{"compound": "chlorine substituting for oxygen in amorphous InGaZnO₄ with a low density of 4.75 g/cm³", "system": "on the oxygen site formerly bound to gallium at 1.88 Å, indium at 2.10 and 2.22 Å and zinc at 2.48 Å, Fermi energy at the conduction band edge, with respect to ½Cl₂ and ½O₂", "method": "HSE06 (relaxed in HSE06)", "remark": "a learned potential made the glass; not checked against measurements; one site in one model; may include the glass's own relaxation", "E_f (q = +1) [eV]": 1.95}
{"compound": "substitutional N at the O site in a-InGaZnO with In:Ga:Zn = 3:1:1", "system": "O site with d(O–Zn) = 1.91 Å and d(O–In) = 2.02, 2.03 Å in the defect-free cell, ε_F at CBM, μ = ½E(N₂) and ½E(O₂)", "method": "HISS", "remark": "a learned potential made the glass; not checked against measurements, and a related check on crystals missed; a single hole may be bound too weakly; one site in one model", "E_f (q = 0) [eV]": 4.76}
{"compound": "V_Si near the Si₃N₄/Si(001) interface", "system": "at a depth of 2.5 Å in the Si from interface 2, site bound to 4 Si, Fermi energy at the Si valence band edge, Si as reference state", "method": "r²SCAN", "remark": "one site in one model; includes a wider rearrangement of the stack; not checked against measurements", "E_f (q = 0) [eV]": 1.24}
{"compound": "N on O's site in amorphous In-Ga oxide (In:Ga = 1:2)", "system": "at an O site originally bonded to Ga at 1.88 Å, Ga at 1.94 Å, Ga at 2.03 Å, Ga at 2.07 Å, Fermi level at the conduction band minimum, against ½N2 and ½O2", "method": "r²SCAN", "remark": "a learned potential made the glass; not checked against measurements, and a related check on crystals missed; a single hole may be bound too weakly; one site in one model", "E_f (q = 0) [eV]": 5.14}